{"compound": "Bi3SbTe6", "space_group": "Pm", "method": "PET-MAD-S 1.6+D3(BJ) (machine-learned potential)", "atomic volume [Å³ per atom]": 35}